Simulation summary

When URb2OCl5 (I4mm) is calculated with r²SCAN+U shifted to the HSE06 gap, the refractive index at 589 nm (E ⊥ c) is 1.70 and the index of refraction for c-polarized light (589 nm) is 1.72.

We ran r2SCAN on Sc2Mg2Zn15 (R-3m) and found that its Zn–Zn nearest-neighbor distance is 2.49 Å, its shortest Mg–Zn bond length is 2.68 Å and its shortest Sc–Zn bond length is 3.05 Å.

When C28H24N2O4S2 (P-1) is calculated with r²SCAN+rVV10 shifted to the HSE06 gap, the index of refraction at 589 nm for light polarized 29° from the c-axis is 1.69, the n (λ = 589 nm, E at 23° to a) is 1.85 and the refractive index for 589 nm light polarised at an angle of 20° to the b-axis is 2.22.

We ran r2SCAN on Ce5ON4 (Immm) and found that its shortest Ce–N bond length is 2.49 Å and its shortest Ce–O bond length is 2.54 Å.

When MoW (P21/m) is calculated with r2SCAN, the interband ε_2 at 3 eV is 23 and the interband ε_2 at 5 eV is 28.

When Mn2Ti6Hf (C2/m) is calculated with r2SCAN, the average Bader charge of Hf is 0.58 e, the average Bader charge of Ti is 0.56 e and the average Bader charge of Mn is -1.96 e.

We ran r2SCAN on Zr6CP2 (C2/m) and found that its R(450 nm) is 48 %, its R(550 nm) is 48 %, its R(633 nm) is 50 % and its R(650 nm) is 50 %.

We ran r2SCAN on Fe4TmSi2 (Pnnm) and found that its K_0 is 144 GPa.